First-principles data

- CuGa2 on AlGaN2(000-1): r2SCAN with HSE06 band edges (remark: this method failed its lab check) n-type Schottky barrier 1.33 eV, p-type Schottky barrier 2.85 eV
- Si3Ge channel with a Sc0.9Si0.1O1.55 dielectric: r2SCAN with hybrid band edges (remark: a learned potential made the glass; this method failed its lab check) conduction band offset (Sc0.9Si0.1O1.55 relative to Si3Ge) 2.053 eV, valence band offset (barrier for holes) 3.197 eV
- PtTe on AlN(0001): r2SCAN with HSE06 band edges (remark: this method failed its lab check) n-type Schottky barrier 2.82 eV, p-type Schottky barrier 2.79 eV
- Ni3Si(111)/LaOF(101) interface: r2SCAN+rVV10 with HSE06 band edges (remark: this method failed a lab check: a barrier's change between two metals on one substrate) n-type Schottky barrier 3.34 eV, p-type Schottky barrier 3.05 eV
- LaTe on GaP(110): r2SCAN with HSE06 band edges (remark: this method failed its lab check) n-type Schottky barrier 1.14 eV, p-type Schottky barrier 1.09 eV
- Cmcm ZrSi2(010) on Im-3 IrAs3(100): r2SCAN+rVV10 with HSE06 band edges (remark: this method failed a lab check: a barrier's change between two metals on one substrate) n-type Schottky barrier 1.04 eV, p-type Schottky barrier -0.31 eV
- 4H-SiC channel with an AlGaO3 dielectric: r2SCAN with hybrid band edges (remark: a learned potential made the glass; this method failed a lab check: barrier for electrons) conduction band offset (AlGaO3 relative to 4H-SiC) -0.086 eV
- Ta2AlC on AlN(10-10): r2SCAN with HSE06 band edges (remark: this method failed its lab check) n-type Schottky barrier 2.61 eV, p-type Schottky barrier 3.00 eV
- HfGe2 on AlGaAs2(001): r2SCAN with HSE06 band edges (remark: this method failed a lab check: a barrier's change between two contacts on one III–V crystal; this method failed a lab check: a barrier's change between two nitrides or other such compounds on Si or Ge) n-type Schottky barrier 0.99 eV, p-type Schottky barrier 0.75 eV
- Pt5Ga3 on 4H-SiC(000-1): r2SCAN with HSE06 band edges (remark: this method failed its lab check) n-type Schottky barrier 1.00 eV, p-type Schottky barrier 2.14 eV
- Ni3Se2(10-11)/CdTe(100) interface: r2SCAN+rVV10 with HSE06 band edges (remark: this method failed a lab check: a barrier's change between two metals on one substrate) n-type Schottky barrier 0.64 eV, p-type Schottky barrier 0.65 eV
- substitutional Te on the Si site at the NiSi(010)/Si(001) interface, 1.69×10¹⁴/cm²: HSE06 (remark: a nearly equal site gives another shift; this method puts another site lower; a lone dopant may differ; an idealized interface; the same calculation in r2SCAN failed its lab check) electron Schottky barrier height 0.38 eV, φB,p 0.77 eV
- ZrSi(111)/RbSmSe2(10-14) interface: r2SCAN+rVV10 with HSE06 band edges (remark: this method failed a lab check: a barrier's change between two metals on one substrate; 4f levels left out) n-type Schottky barrier 0.84 eV, p-type Schottky barrier 1.67 eV
- monolayer arsenene/TiTe2 interface: r2SCAN+rVV10 with HSE06 band edges (remark: this method failed a lab check: a barrier's change between two contacts, against spectra) n-type Schottky barrier 1.288 eV, p-type Schottky barrier 0.816 eV
- Ni2Si on GaN(000-1): r2SCAN with HSE06 band edges (remark: this method failed its lab check) n-type Schottky barrier 0.89 eV, p-type Schottky barrier 2.26 eV
- Ni2Si(001)/LaN(100) interface: r2SCAN+rVV10 with HSE06 band edges (remark: this method failed a lab check: a barrier's change between two metals on one substrate) n-type Schottky barrier -0.37 eV, p-type Schottky barrier 1.01 eV